Calculated properties

## Mo3Si (trimolybdenum silicide) (space group Pm-3n), F interstitial defect (F(i)), alternative low-energy configuration, F coordinated to 1 Si and 3 Mo, 1.35 Å from the closest Si site of the defect-free lattice
DFT (r2SCAN) results
Bader charge of F: -0.96 e
Bader volume of F: 7.9 Å³

## monoclinic zirconium dioxide (space group P2_1/c), Ge substituting for Zr next to F substituting for O (Ge(Zr)–F(O)), charge -1, on the O site with 3 Zr at 2.05 to 2.16 Å, atom: F with 2 Zr at 2.08 to 2.21 Å, 1 Ge at 2.38 Å and 1 O at 2.47 Å, part of the defect
DFT (r2SCAN) results
Bader charge of F (ground state): -0.79 e